isolated slab with 6 metal-atom layers built from bulk P42/nmc ZrO2 in the (110) orientation, Miller indices referred to a 3.6 × 3.6 × 5.2 Å cell, 2 HF adsorbed per 26 Å² surface cell on each side | r²SCAN on r²SCAN+rVV10 geometries (remark: not checked against measurements) | surface energy (mean of both faces, relative to the crystal and free HF at 0 K) -1.1 J m-2 | E_rel w.r.t. monoclinic P21/c bulk and HF(g) at 0 K -218.0 meV per cation | bulk energy of the parent phase with respect to monoclinic P21/c bulk 79.8 meV per cation | mean HF uptake energy per molecule, relative to the adsorbate-free film (negative if downhill) -2.441 eV
freestanding (110)-oriented cubic fluorite CeO2 (Fm-3m) film 8 cation layers thick, double-sided HF adsorption, 2 per side per 42 Å² cell | r²SCAN+rVV10 (remark: not checked against measurements) | surface energy (mean of both faces, relative to the crystal and free HF at 0 K) 0.1 J m-2 | energy relative to the bulk cubic (fluorite, Fm-3m) phase and free HF at 0 K 35.9 meV per cation | mean HF uptake energy per molecule, relative to the adsorbate-free film (negative if downhill) -1.721 eV
Ni2Al3 in P-3m1, (0001) surface, outer planes as cut: Al/Ni/Al/Ni at depths of 0.0/1.0/1.7/2.4 Å, axes: 4.0 × 4.0 × 4.9 Å | r²SCAN+rVV10//rev-vdW-DF2 (remark: not checked against measurements) | surface energy 2.0 J m-2
freestanding (011)-oriented HfO2 thin film 6 cation layers thick, cut from the ferroelectric orthorhombic Pca2_1 phase, polarization along the c axis, (1×2) surface cell, 1 O²⁻ added to the positive side and 1 removed from the negative side per 74 Å² | LDA on r²SCAN+rVV10 geometries (remark: not checked against measurements) | surface energy (mean of both faces) 1.8 J m-2 | relative energy with the bulk monoclinic (P21/c) phase set to zero 763.1 meV per cation | bulk energy of the parent phase with respect to monoclinic P21/c bulk 48.6 meV per cation | total-energy difference from the pristine slab per charge pair introduced at the surfaces (negative = stabilizing) -2.235 eV | vacuum level difference between the polar faces (positive minus negative) -0.60 eV